Simulation summary

Mg3O8Zn5 (space group No. 8) by DFT (LDA) → hole effective mass (harmonic mean over directions) 0.670 mₑ
demicheleite-(Cl) (BiSCl) (space group Pnma), +1% biaxial strain in the (001) plane by PBE+D3(BJ) → hole effective mass (harmonic mean over directions) 0.749 mₑ, ΔE vs. the undeformed cell 0.529 meV/atom, mean in-plane normal stress in the tension-positive convention 0.356 GPa
Al2PAs (space group R3m) by PBE+D3(BJ) → hole effective mass (harmonic mean over directions) 0.275 mₑ
MoSe2Te2W (space group No. 156), biaxially strained by +2% in the (0001) plane, cell otherwise fixed by MS2 → hole effective mass (harmonic mean over directions) 0.974 mₑ
N8Si3Zr3 (space group No. 159) by DFT (r2SCAN) → hole effective mass (harmonic mean over directions) 1.151 mₑ
Sr2ZrSnO6 (space group P4/mbm) by DFT (r2SCAN) (remark: doubtful) → hole effective mass (harmonic mean over directions) 2.216 mₑ
BN3ScY (space group No. 44) by SCAN (remark: doubtful) → hole effective mass (harmonic mean over directions) 1.211 mₑ
InAlPAs (space group Pmm2), +1.5% shear strain between [100] and [001] by PBEsol+D3(BJ) → hole effective mass (harmonic mean over directions) 0.195 mₑ, ΔE vs. the undeformed cell 0.766 meV/atom, shearing stress (τ) 0.699 GPa
Sn4S2TeSe (space group Pm) by optB88-vdW → hole effective mass (harmonic mean over directions) 0.623 mₑ
BaHfO6SrZr (space group No. 10), at 4 gigapascals by DFT (PBE) → hole effective mass (harmonic mean over directions) 1.272 mₑ
Nb2O10TaV (space group No. 6), at 4 gigapascals by PBE+U → hole effective mass (harmonic mean over directions) 2.177 mₑ
LuTaO4 (space group P-4m2) by DFT (PBEsol) → hole effective mass (harmonic mean over directions) 1.396 mₑ
ferroelectric LiTaO3 (space group R3c), -1.5% uniaxial strain along [11-20] by DFT (PBE) → hole effective mass (harmonic mean over directions) 1.882 mₑ, ΔE vs. the undeformed cell 1.469 meV/atom, uniaxial stress (+ tensile, − compressive) -2.920 GPa
TiSiO4 (space group F-43m) by SCAN (remark: doubtful) → hole effective mass (harmonic mean over directions) 1.658 mₑ
O6Pb2SnTi (space group No. 25), +1.12% shear deformation between [100] and [001] by DFT (PBEsol) → hole effective mass (harmonic mean over directions) 0.564 mₑ, ΔE vs. the undeformed cell -0.553 meV/atom, shearing stress (τ) -0.176 GPa
C2SiTi (space group No. 160) by DFT (PBEsol) → hole effective mass (harmonic mean over directions) 1.370 mₑ, Hill-averaged shear modulus GH 63.96 GPa, VRH Young's modulus 172.5 GPa, stiffness matrix element C11 349.4 GPa, stiffness matrix element C12 113.5 GPa
CuAu-ordered AlAs2In (space group No. 115), ε = +1.6% along [110], all other strain components zero by PBEsol+D3 → hole effective mass (harmonic mean over directions) 0.110 mₑ, ΔE vs. the undeformed cell 1.847 meV/atom, uniaxial stress (+ tensile, − compressive) 1.515 GPa
BaPbZrHfO6 (space group I-4) by DFT (r2SCAN) → hole effective mass (harmonic mean over directions) 1.186 mₑ
Sr3In3Si2TaO14 (space group P321) by DFT (PBEsol) (remark: doubtful) → hole effective mass (harmonic mean over directions) 3.571 mₑ
CdS3SeZn3 (space group No. 160) by DFT (r2SCAN) → hole effective mass (harmonic mean over directions) 0.384 mₑ
Li2S4SnSr (space group No. 121), uniaxial strain ε = +2.4% along [100] by PBE+D3(BJ) → hole effective mass (harmonic mean over directions) 0.746 mₑ, ΔE vs. the undeformed cell 2.519 meV/atom, uniaxial stress (+ tensile, − compressive) 1.638 GPa
Ge3O8Si (space group No. 65) by TASK → hole effective mass (harmonic mean over directions) 1.296 mₑ
Ge2N8PbSi3 (space group No. 6) by DFT (PBEsol) (remark: doubtful) → hole effective mass (harmonic mean over directions) 1.493 mₑ
O2Zr (space group No. 137), +4.5% shear deformation between [001] and [100] by AM05 (remark: doubtful) → hole effective mass (harmonic mean over directions) 1.645 mₑ